Computed values

We ran GGA-PBEsol on tetragonal AlGa₂NP₂ (space group I4̄m2) (uniaxial strain ε = +3% along [001]) and found that its lowest zone-center optical phonon frequency (negative if imaginary) is 107.8 1/cm, its direction-averaged lattice contribution to the thermal conductivity at 300 K is 23.23 W/m-K, its lattice thermal conductivity κ⊥ (normal to c) at 300 K is 25.12 W/m-K and its direction-averaged lattice contribution to the thermal conductivity at 300 K with every element isotopically pure is 23.68 W/m-K.